Computed values

r2SCAN+rVV10 predicts that an O vacancy near the interface of orthorhombic Hf0.5Zr0.5O2(100) on amorphous SiO2 (1.8 Å into the amorphous SiO2 from interface 1, total charge 0, reaction: Si-Si + a free H atom → Si• + H-Si, or a bridge of H) (remark: one path at one site in one model; an end point may not be fully relaxed; may include a change elsewhere in the stack; not checked against measurements) has an energy of the initial state relative to the neutral site alone and a free H atom of -0.13 eV.

r2SCAN+rVV10 predicts that oxygen vacancy near the a-HfO₂/a-SiO₂ interface (model 2) (1.2 Å into the amorphous SiO2 from interface 1, total charge 0, reaction: Si-Si + a free H atom → Si• + H-Si, or a bridge of H) (remark: one path at one site in one model; not checked against measurements) has an energy of the initial state relative to the neutral site alone and a free H atom of -0.16 eV, an energy of the transition state relative to the neutral site alone and a free H atom of -0.11 eV and an energy of the final state relative to the neutral site alone and a free H atom of -0.82 eV.

HISS gives normal Si-O bond near the interface of a-La₂O₃ on a-SiO₂ (2.7 Å into the amorphous SiO2 from interface 1, total charge 0, reaction: Si-O + a free H atom → Si• + H-O) (remark: one path at one site in one model; an end point may not be fully relaxed; may include a change elsewhere in the stack; not checked against measurements) an energy of the initial state relative to the neutral site alone and a free H atom of 0.27 eV.

HSE06 predicts that oxygen vacancy (V_O) close to the interface between amorphous SiO₂ and amorphous InGaZnO₄ (5.9 Å into the amorphous SiO2 from interface 2, total charge 0, reaction: Si-Si + a free H atom → Si• + H-Si, or a bridge of H) (remark: one path at one site in one model; not checked against measurements) has an energy of the initial state relative to the neutral site alone and a free H atom of 0.04 eV and an energy of the transition state relative to the neutral site alone and a free H atom of 0.10 eV.

r2SCAN+rVV10 gives an O vacancy near the interface of Si4O5N2 on Si(001) (4.7 Å into the amorphous Si4O5N2 from interface 1, total charge 0, reaction: among the atoms of Si-Si + a free H atom, a step that forms Si-H) (remark: one path at one site in one model; the start was held apart, and is no minimum; not checked against measurements) an energy of the initial state relative to the neutral site alone and a free H atom of -0.21 eV.